Compound	Space group	Theory	r2SCAN λ<sub>ep</sub> at a hole doping of 0.1 h⁺/atom	Logarithmic average phonon frequency ω<sub>log</sub> at 0.1 holes per atom in r2SCAN [meV]	Anisotropic T<sub>c</sub> at a doping of 0.1 holes per atom (r2SCAN) [K]	Superconducting T<sub>c</sub> at 0.1 holes/atom (r2SCAN) [K]
CuBe<sub>2</sub>GaTe<sub>4</sub>	I-42m	DFT (r2SCAN)	0.31	12.8	0.0	0.0